Crystal & Space group & System & Functional & Remark & Result \\
\hline
gaseous CH3C(CH2)NC(CH3)NC(CH3)CH3 & - & p = 10 Pa, p(N2) = 100 Pa & unimolecular rate theory on ωB97M-V//PBE0-D3(BJ) & this method missed its lab check on main-group rates; faster routes may be missing & log10 of an upper bound on the total one-step unimolecular decomposition rate in s⁻¹ (100 °C) -26.7; log10 of an upper bound on the total one-step unimolecular decomposition rate in s⁻¹ (200 °C) -16.8; log10 of an upper bound on the total one-step unimolecular decomposition rate in s⁻¹ (300 °C) -10.3; log10 of an upper bound on the total one-step unimolecular decomposition rate in s⁻¹ (400 °C) -5.7; temperature at which an upper bound on the total one-step unimolecular decomposition rate reaches 0.01 s⁻¹ 515 °C \\
gas-phase reaction AlH2(CH2CHCH2) → AlH + CH3CHCH2 & - & - & transition-state theory on ωB97M-V//PBE0-D3(BJ) with Lindemann falloff & this method missed its lab check on main-group rates & log10 of the rate constant in s⁻¹ (300 °C, in 100 Pa of N2) 0.9 \\
a Si dangling bond (backed by two O and one Si) near the interface of SiO2 on Si0.75Ge0.25(110) strained to Si & - & 1.4 Å into the amorphous SiO2 from interface 1, total charge -1, reaction: Si-H + H in a bond of the channel → bare Si + H2 & HISS + transition-state theory with a kT/h prefactor & one path at one site in one model; the bonds that change differ from those named; the same calculation in HSE06 missed its lab check & log10 of the zero-point-corrected forward rate per second (at 125 °C) -15.8; log10 of the zero-point-corrected forward rate per second (at 400 °C) -3.8 \\
monoclinic HfO2 & P21/c & F on O's site next to a vacancy of O, on the O site with 3 Hf neighbours at a mean 2.08 Å and the O site with 3 Hf neighbours at a mean 2.08 Å, net spin 1 μB at charge +2 and 0 μB at charge +1, in a metastable form at charge +1 & DD-r2SCAN & the pair isn't bound at some charges; such values missed their lab check & relaxation energy (charge +2, from the geometry of charge +1) 1.12 eV; Huang Rhys factor (charge +2, from the geometry of charge +1) 37; effective phonon energy (charge +2, along the +2/+1 configuration coordinate) 25 meV; relaxation energy (charge +1, from the geometry of charge +2) 1.05 eV; Huang Rhys factor (charge +1, from the geometry of charge +2) 35; effective phonon energy (charge +1, along the +2/+1 configuration coordinate) 24 meV \\
a-InGaZnO4 (low density, 4.75 g/cc) & - & O atom (bonded to 1 In, 1 Ga and 1 Zn; 3.47 Å from the defect) at interstitial H (charge -1; as H on metal; nearest metals In at 1.8 Å, Ga at 2.7 Å, Zn at 2.8 Å, Ga at 3.1 Å and In at 3.3 Å) & DFT-r2SCAN & not checked against measurements; a learned potential made the glass; usually not the lowest form at this charge; without the cell's charged background, about 0.2 eV higher per unit of positive charge; with the core hole its sign may differ & initial-state O 1s binding-energy shift (relative to its element's mean in the defect-free film) 0.31 eV; initial-state O 1s binding-energy shift (relative to the same atom without the defect) 0.10 eV \\
an isolated pair of neutral Kr and Pd atoms & - & lowest electronic state found & scalar-relativistic r2SCAN & - & highest occupied orbital energy (0.7 Å apart) -3.06 eV; highest occupied orbital energy (0.8 Å apart) -3.79 eV; highest occupied orbital energy (0.9 Å apart) -5.26 eV; highest occupied orbital energy (1 Å apart) -5.97 eV; highest occupied orbital energy (1.1 Å apart) -6.39 eV; highest occupied orbital energy (1.2 Å apart) -6.50 eV \\
dissociation of SiClI2* into SiI2* and Cl* on the Si-terminated TiSi(210) surface (lattice parameters b < c < a) & - & - & harmonic transition-state theory on RPBE//rev-vdW-DF2 & only an estimate, as no saddle converged & log10 of the forward rate constant in s⁻¹ (200 °C) 10.9; log10 of the forward rate constant in s⁻¹ (300 °C) 11.3; log10 of the forward rate constant in s⁻¹ (400 °C) 11.6 \\
β-trisilicon tetranitride & - & N_Si center, N↑ − N↓ equivalent to 1 μB at q = 0 and 0 μB at q = -1, higher-lying local minimum at q = 0 & DD-r2SCAN & - & mass-weighted displacement ΔQ between the charge states (0/-1) 0.99 amu^½ Å; largest displacement of an atom between the charge states (0/-1) 0.10 Å \\
indium monoarsenide & - & Si_As center, q = -1, defect density 1×10²⁰ cm⁻³, without phonon-carrier scattering & HSE06 (partly with r2SCAN force constants) + T-matrix and Boltzmann transport & the same calculation in r2SCAN missed its lab check on dopants that give free carriers & lattice thermal conductivity at 300 K (with only the defect's mass change) 25.3 W/(m K) \\
the reaction H2* → 2 H* on Rh(111) precovered with 3.0 CH2CHCH2 per nm² & - & 1.01 nm² cell & rev-vdW-DF2 & this method missed its lab check on clean surfaces' barriers; an adsorbed state may be short-lived; it may split as it lands & activation barrier from the adsorbed reactant 0.00 eV \\
[RuO3(OH)(H2O)]⁻(aq) & - & trigonal bipyramidal, triplet & B3LYP-D4/C-PCM with no outer waters & - & highest harmonic wavenumber 3794 cm-1 \\
H* + TiHI3* → H2* + TiI3* on Al-terminated Al3Ti(110) & - & - & RPBE//rev-vdW-DF2 & the saddle is only one stage's, and another may be higher; DFT didn't follow the whole path & activation barrier from the separately adsorbed reactants 0.67 eV \\